Calculated properties

Task: estimate the r2SCAN+rVV10 result for an unsupported 12-cation-layer (011) slab cleaved from ferroelectric o-HfO2 (Pca21) (polar axis c, with 1 × (OH⁻ added on the positive face and H⁺ added on the negative face) per 37 Å² cell) (remark: the same calculation in HSE06 missed its lab check; sensitive to the arrangement of H; the k-mesh can miss a band edge).
Answer: E_vac − E_VBM(bulk) at the positive polar surface 7.58 eV and bulk-referenced IP on the negative side of the polarization 6.09 eV

Task: estimate the r2SCAN+rVV10 result for an unsupported slab model of β-Ga2O3(-201) built from 6 cation layers of the C2/m crystal (indexed on a 12.2 × 3.0 × 5.8 Å cell, at -2% biaxial strain, bare) (remark: not checked against measurements; the k-mesh can miss a band edge).
Answer: two-surface average ionization energy (IE) 8.06 eV, average electron affinity (EA) of the top and bottom surfaces 5.05 eV and calculated electronic band gap (counting any surface states) 3.00 eV

Q: What does HSE06 on r2SCAN+rVV10 geometries give for an unsupported 6-cation-layer (001) slab cleaved from ferroelectric o-Hf0.5Zr0.5O2 (Pca21) (polar axis c, Hf and Zr in alternate planes, with 3 H2O taken up on each face per 26 Å² cell, faces named by its polarization as cut) (remark: not checked against measurements; the film left that phase as it relaxed, and what it became depends on the search; some molecules are loosely bound and turn easily; sensitive to the arrangement of H; the k-mesh can miss a band edge)?
A: The IE (positive polar face) is 6.99 eV, the ionization energy of the negative polar surface is 6.69 eV, the P+ surface electron affinity is 1.18 eV, the EA (negative polar face) is 0.88 eV and the calculated electronic band gap (counting any surface states) is 5.81 eV.

Task: estimate the r2SCAN+rVV10 result for a vacuum-separated ZrO2 (110) slab containing 8 cation layers and constructed from the monoclinic structure (space group P21/c) (bare) (remark: the same calculation in HSE06 missed its lab check; the k-mesh can miss a band edge).
Answer: IE from the bulk valence band edge (two-face mean) 6.08 eV

Q: What does HSE06 on r2SCAN+rVV10 geometries give for a free-standing wurtzite (P6_3mc) ZnO(0001) slab with 3 cation layers (2×2 cell, with 2 × (F⁻ added on the positive face and H⁺ added on the negative face) per 36 Å² cell) (remark: this method missed its lab check; sensitive to the arrangement of H; the k-mesh can miss a band edge)?
A: The E_vac − E_VBM(bulk) at the positive polar surface is 7.58 eV and the bulk-referenced IP on the negative side of the polarization is 5.86 eV.